{"compound": "tetragonal magnesium selenide", "space_group": "P42/mnm", "system": "ε_biax = +1.6% in the (100) plane, all other strains zero", "experimental value": "unstrained MgSe (zinc blende, F-43m): band gap 4.05 eV (300 K)", "method": "evGW@r2SCAN", "theoretical band gap [eV]": 4.75}